Li4MnSn2Se7 (Cc): calculated and measured properties

### Density
| source | value | notes |
|---|---|---|
| r2SCAN meta-GGA | 4.04 g/cm³ | calculated |
| r²SCAN+rVV10 | 4.12 g/cm³ | calculated |
| experiment | 4.132 g/cm³ | monoclinic, single crystal, 100 K, calculated from X-ray cell |